Task: estimate the r2SCAN meta-GGA result for a pair of Lu_W and W_Lu antisite defects in Lu6WO12 (R-3) (charge: 0).
Answer: antisite pair formation energy (nearby sites) 1.87 eV

Task: estimate the r2SCAN meta-GGA result for a pair of Ca_Si and Si_Ca antisite defects in CrB-type calcium monosilicide (charge: 0).
Answer: antisite pair formation energy (nearby sites) 4.61 eV

Q: What does r2SCAN meta-GGA give for Pd and Y on each other's sites in Y3Pd4 (R-3) (charge: 0)?
A: The antisite pair formation energy (nearby sites) is 1.85 eV.

Task: estimate the r2SCAN meta-GGA result for the C–V exchange defect in vanadium hemicarbide (P-3m1) (charge: 0) (remark: ends as another defect, in which an exchanged atom lies far from the site that it was given).
Answer: antisite pair formation energy (nearby sites) 9.04 eV